DFT results

## interfacial Cl at coincident Rh(111)/w-AlN(000-1) (N-terminated), one solute atom per 0.75 nm², matched at 4:3 surface cells, rotated by 30°, AlN strained by -0.1% and -0.1%
DFT (PBEsol) results
remark: the same calculation in r2SCAN missed its lab check; an idealized interface, with no sites tried inside the AlN
Rice-Wang change in the work of separation per solute atom (negative if embrittling) (solute on the Rh fracture surface): -3.29 eV

## clean CoSi2(111) with the surface stacking sequence Si/Co/Si, surface Si atom (bonded to 3 Co and 3 Si, and to O of the adsorbate; 0.2 Å below the adsorbate-free surface's top heavy atom) beside intact adsorbed CF3COOH, coverage 0.91 per nm²
PBEsol ΔSCF on r²SCAN+rVV10 geometries results
remark: its lab check passed, but had no case like this; at best metastable, as a reacted form is lower
core-level Si 2p3/2 binding energy (from the Fermi level, calibrated to one measured line): 99.89 eV
core-level Si 2p3/2 binding-energy shift (relative to the substrate's own line): 0.31 eV

## HCl/Ni(111) adsorption system
r²SCAN+rVV10//rev-vdW-DF2 results
remark: the same calculation in rev-vdW-DF2 missed its lab check on binding energies
harmonic free energy of adsorption at 10 Pa (200 °C): 0.59 eV
harmonic free energy of adsorption at 10 Pa (300 °C): 0.77 eV
harmonic free energy of adsorption at 10 Pa (400 °C): 0.94 eV

## a free-standing (110) film of 8 cation layers cut from polar orthorhombic (Pca21) Hf0.5Zr0.5O2, polar axis c, Hf and Zr in alternate planes, with 3 × (O added as a peroxide) on each face per 37 Å² cell
LDA on r²SCAN+rVV10 geometries results
remark: not checked against measurements
surface energy (mean of both faces, relative to the crystal and free O2 at 0 K): 1.90 J/m²
energy relative to the bulk monoclinic (P21/c) phase and free O2 at 0 K: 589.7 meV per cation
energy of the crystal that it was cut from relative to the bulk monoclinic (P21/c) phase: 43.9 meV per cation
energy change from the bare film (per O added as a peroxide, taking up O2, negative if favorable): 0.089 eV
magnitude of the difference between its faces' vacuum levels: 0.35 eV

## amorphous InGaZnO_x (In/Ga/Zn molar ratio 2/1/2), O atom (bonded to 1 In and 2 Ga at 1.88 to 2.31 Å), defect-free, quenched sample 1
HSE06 on r²SCAN geometries results
remark: such values missed their lab check; a learned potential made the glass
quadrupole coupling C_Q of ¹⁷O: 5.38 MHz

## Bi⁻ + SH dissociation channel of gaseous Bi(SH)⁻
ωB97M-V//ωB97X-D3(BJ) results
remark: not checked against measurements
dissociation energy at 0 K: 2.63 eV

## aluminum on the Sc sublattice at the Σ5 (210)[001] symmetric tilt grain boundary in L1₂-ordered Al3Sc, 0.89 solute atoms per nm²
PBEsol + Landauer transport results
remark: the same calculation in r2SCAN missed its lab check on pure metals' clean boundaries; may not be converged
specific resistance added to the clean boundary's: 0.18 fΩ m²
specific resistance: 1.66 fΩ m²
mean electron reflection probability: 48.9 %
Landauer conductance per area: 0.2956 ×10¹⁵ S/m²

## wet-etch reaction in which aqueous HF2⁻ breaks the Si-Si bond of silicon modeled as a Si(SiH3)2(OH)-SiH3 cluster, 2 further explicit waters, etchant at 1 mol/L, associative path
PBE0-D3(BJ)/SMD//B3LYP-D4 results
remark: this method missed its lab check
Gibbs energy of the reactant complex relative to the separated reactants (25 °C): 15.0 kJ/mol
Gibbs energy of the first transition state relative to the separated reactants (Si-F forms and 2 H transfers, 25 °C): 62.5 kJ/mol
Gibbs energy of the first intermediate relative to the separated reactants (adduct, 25 °C): 42.5 kJ/mol
Gibbs energy of the second transition state relative to the separated reactants (Si-Si breaks, 25 °C): 80.9 kJ/mol
Gibbs energy of the second intermediate relative to the separated reactants (with the bond broken and a new group on the center, 25 °C): 75.2 kJ/mol
Gibbs energy of the product complex relative to the separated reactants (25 °C): -60.9 kJ/mol

## the aqueous cleavage of the Si-Cl bond of Si(OSiH3)(OH)2-Cl (a cluster model of SiO2 with leftover Cl) by OH⁻, 3 further explicit waters, etchant at 1 mol/L, direct path with no adduct
LC-ωPBE-D3(BJ)/SMD//B3LYP-D4 results
remark: this method missed its lab check; the change with temperature is unreliable
log10 of the Eyring rate per bond in s⁻¹ (80 °C, 1 mol/L of etchant): 5.3

## Rh(Me-amd)(CO) adsorbed on Rh(111), Me-amd: N,N'-dimethylacetamidinate
rev-vdW-DF2 results
shortest bond from adsorbate Rh to surface Rh: 2.46 Å
shortest bond from adsorbate N to surface Rh: 2.06 Å
shortest bond from adsorbate C to surface Rh: 1.98 Å
longest C-N bond length within the adsorbate: 1.49 Å
C-C bond length within the adsorbate: 1.51 Å
Rh-N bond length within the adsorbate: 2.16 Å

## wurtzite AlN with Gd on 33.3% of the cation sites, (0001) film at -3% biaxial strain, one quasi-random Al32Gd16N48 cell
r2SCAN meta-GGA results
remark: not checked against measurements
lattice constant a: 3.255 Å
lattice constant c: 5.400 Å

## amorphous InGaZnO_x (In/Ga/Zn molar ratio 1/3/2), O atom (bonded to 2 Ga and 1 Zn at 1.82 to 1.98 Å), defect-free, quenched sample 4
LAK on r²SCAN geometries results
remark: such values missed their lab check; a learned potential made the glass
quadrupole coupling C_Q of ¹⁷O: 4.36 MHz

## *SiH2F → *SiHF + *H on Mo3Si(110) (Si-terminated)
harmonic transition-state theory on optB88-vdW//rev-vdW-DF2 results
remark: the same calculation in rev-vdW-DF2 missed its lab check on barriers
log10 of the forward rate constant in s⁻¹ (200 °C): 10.7
log10 of the forward rate constant in s⁻¹ (300 °C): 11.2
log10 of the forward rate constant in s⁻¹ (400 °C): 11.5

## hexagonal GaN, substitutional Er on the Ga site, with the pure elements as reservoirs
r²SCAN with HSE06 band edges results
remark: the guest's 4f shell is frozen; not checked against measurements
formation energy with Fermi level in mid gap: -1.06 eV
most stable charge with Fermi level in mid gap: 0.00 e

## HCN(ads) → CH(ads) + N(ads) on Ir(111) at a C precoverage of 3.9 nm⁻², 1.03 nm² cell
rev-vdW-DF2 results
remark: this method missed its lab check on clean surfaces' barriers; the barrier may be too high, as the path starts above the reactants' lowest state; the layer rearranges into a higher form than its reference, and a lower one may exist; the search may have missed a lower arrangement of the layer
activation barrier from the adsorbed reactant: 1.48 eV
reverse activation barrier from the separately adsorbed products: 1.72 eV
energy of the transition state relative to the gas-phase reactant: 0.45 eV
energy of the transition state less that on the clean surface, both relative to the gas: 1.01 eV

## gaseous CrO2Br, name: bromodioxochromium
r²SCAN-D4//ωB97X-D3(BJ) results
remark: not checked against measurements; the double hybrid and the other functionals disagree; a ground state's spin is unsure
adiabatic ionization energy: 10.11 eV

## initially clean α-Al2O3(0001) surface with 2.9 O atoms per nm² each replaced by 2 F, removal of one surface atom as AlF3(g), 1.37 nm² cell
RPBE//r²SCAN+rVV10 results
remark: not checked against measurements; an upper bound
removal energy (at the easiest site found, with any ligands taken from the surface): 4.31 eV

## MoCl5(g) + 5/2 SiH4(g) → Mo(s) + 5/2 SiCl2(g) + 5 H2(g)
rev-vdW-DF2 results
remark: this method missed its lab check, putting depositions too far uphill
electronic reaction energy: 0.17 eV
reaction free energy with each gas at 1 bar (200 °C): -2.53 eV
reaction free energy with each gas at 1 bar (300 °C): -3.04 eV
reaction free energy with each gas at 1 bar (400 °C): -3.55 eV

## aqueous Ge(GeH3)(SiH3)(OH)-SiH3 + F⁻ reaction (Ge–Si cleavage, SiGe cluster model), 3 further explicit waters, etchant at 1 mol/L, direct path with no adduct
PBE0-D3(BJ)/SMD//B3LYP-D4 results
remark: this method missed its lab check; rough, as its top isn't a saddle; ωB97M-V's barriers for Ge and SiGe are far above those from measured etch rates
Gibbs energy barrier at 25 °C (largest rise from the reactants or any minimum reached first): 145.9 kJ/mol
log10 of the Eyring rate per bond in s⁻¹ (25 °C, 1 mol/L of etchant): -12.8

## amorphous indium gallium oxide with an atomic In:Ga ratio of 1:2, O atom (bonded to 1 In and 2 Ga; 3.31 Å from the defect) at interstitial H (charge +1; as a hydroxyl; nearest metals Ga at 2.5 Å, Ga at 2.6 Å, In at 2.7 Å, Ga at 2.7 Å and In at 2.9 Å)
r2SCAN meta-GGA results
remark: such values missed their lab check; a learned potential made the glass; includes a lasting rearrangement of the glass
quadrupole coupling C_Q of ¹⁷O: 5.44 MHz
field-gradient asymmetry η: 0.21

## methylated silica glass (SiCOH) with equal numbers of methyl groups and Si atoms (simulation cell Si22C22O33H66), one He atom
transition-state theory on PBE0-D3(BJ) on r²SCAN+rVV10 geometries results
remark: not checked against measurements; the glass is a bond-switching model; uncertain by an order of magnitude or more; a real film may be far more permeable; in some cells the top is approximate, as no saddle converged
log10 of the permeability in mol/(m s Pa) (dilute gas, 25 °C, median over 5 cells): -16.5
log10 of the permeability in mol/(m s Pa) (dilute gas, 200 °C, median over 5 cells): -15.1
log10 of the permeability in mol/(m s Pa) (dilute gas, 400 °C, median over 5 cells): -14.4

## monoclinic InGaZnO4 in #10, O self-interstitial, with its cations ordered, net spin 1 μB at charge -1 and 0 μB at charge -2
HSE06 + one-dimensional multiphonon theory results
remark: one charge is never the lowest (negative U); such values missed their lab check badly, and real capture can be far faster
direct multiphonon capture cross-section at 300 K (electron capture at charge -1): 1.1e-18 cm²
direct multiphonon capture cross-section at 150 K (electron capture at charge -1): 2.1e-20 cm²
direct multiphonon capture cross-section at 450 K (electron capture at charge -1): 5.4e-18 cm²
direct multiphonon capture coefficient at 300 K (electron capture at charge -1): 2.5e-11 cm³/s
activation energy of the capture cross-section near 300 K (electron capture at charge -1): 0.12 eV

## an extra Co atom in borosilicate glass with four B to 15 Si, charge +1, Fermi level at mid-gap, mean over cells' lowest sites
r²SCAN+rVV10 on r²SCAN geometries results
remark: not checked against measurements; the glass is a bond-switching model
solution energy (against bulk Co): 2.60 eV
solution energy (against a free Co atom): -2.29 eV

## O on S's site beside a vacancy of S in the same plane in free-standing monolayer 2H-MoS2
HSE06 hybrid DFT results
remark: such values missed their lab check
transition level above valence band (+1/0): -0.06 eV
transition level below conduction band (+1/0): 2.29 eV
transition level relative to the vacuum level (+1/0): -6.44 eV
transition level above valence band (0/-1): 1.73 eV
transition level below conduction band (0/-1): 0.49 eV
transition level relative to the vacuum level (0/-1): -4.64 eV